## monoclinic As3 La6 Sb1 Se2 (C2/m, monoclinic)
r2SCAN+rVV10 results
400–700 nm absorption cross section per volume of a sphere in water in the small-particle limit: 9.3 μm²/μm³
700–1350 nm absorption cross section per volume of a sphere in water in the small-particle limit: 12 μm²/μm³

## trigonal Au2 Ca1 Mg1 Zn2 (P-3m1, trigonal)
r2SCAN results
400–700 nm absorption cross section per volume of a sphere in water in the small-particle limit: 24 μm²/μm³
700–1350 nm absorption cross section per volume of a sphere in water in the small-particle limit: 4.5 μm²/μm³

## tetragonal Ge4 Ir1 Pd3 Sr2 (P-4m2, tetragonal)
r2SCAN results
400–700 nm absorption cross section per volume of a sphere in water in the small-particle limit: 31 μm²/μm³
700–1350 nm absorption cross section per volume of a sphere in water in the small-particle limit: 4.8 μm²/μm³

## tetragonal Ga1 Sb1 Zr4 (P4/mcc, tetragonal)
r2SCAN results
400–700 nm absorption cross section per volume of a sphere in water in the small-particle limit: 15 μm²/μm³
700–1350 nm absorption cross section per volume of a sphere in water in the small-particle limit: 5.3 μm²/μm³

## orthorhombic Ca3 Mg9 Pd2 (Immm, orthorhombic)
r2SCAN results
400–700 nm absorption cross section per volume of a sphere in water in the small-particle limit: 32 μm²/μm³
700–1350 nm absorption cross section per volume of a sphere in water in the small-particle limit: 2.5 μm²/μm³

## tetragonal Ba1 Pd1 Zn6 (P4/mmm, tetragonal)
r2SCAN results
400–700 nm absorption cross section per volume of a sphere in water in the small-particle limit: 18 μm²/μm³
700–1350 nm absorption cross section per volume of a sphere in water in the small-particle limit: 3.2 μm²/μm³

## orthorhombic Ag1 Pa1 S3 (Pmc2_1, orthorhombic)
r2SCAN results
400–700 nm absorption cross section per volume of a sphere in water in the small-particle limit: 16 μm²/μm³
700–1350 nm absorption cross section per volume of a sphere in water in the small-particle limit: 4.1 μm²/μm³

## SrAg4Si2 (Cmmm)
r2SCAN results
400–700 nm absorption cross section per volume of a sphere in water in the small-particle limit: 24 μm²/μm³
700–1350 nm absorption cross section per volume of a sphere in water in the small-particle limit: 8.3 μm²/μm³

## orthorhombic Si3 Sr3 Zn2 (Cmcm, orthorhombic)
r2SCAN results
400–700 nm absorption cross section per volume of a sphere in water in the small-particle limit: 16 μm²/μm³
700–1350 nm absorption cross section per volume of a sphere in water in the small-particle limit: 6.6 μm²/μm³

## hexagonal Ge2 Rh3 Y1 (P6_3/mmc, hexagonal)
r2SCAN results
400–700 nm absorption cross section per volume of a sphere in water in the small-particle limit: 16 μm²/μm³
700–1350 nm absorption cross section per volume of a sphere in water in the small-particle limit: 6.8 μm²/μm³

## hexagonal In1 Pt1 Th1 (P-62m, hexagonal)
r2SCAN results
400–700 nm absorption cross section per volume of a sphere in water in the small-particle limit: 15 μm²/μm³
700–1350 nm absorption cross section per volume of a sphere in water in the small-particle limit: 4.0 μm²/μm³

## tetragonal Cu4 Sc1 Ti1 Zn2 (P4/mmm, tetragonal)
r2SCAN results
400–700 nm absorption cross section per volume of a sphere in water in the small-particle limit: 19 μm²/μm³
700–1350 nm absorption cross section per volume of a sphere in water in the small-particle limit: 6.5 μm²/μm³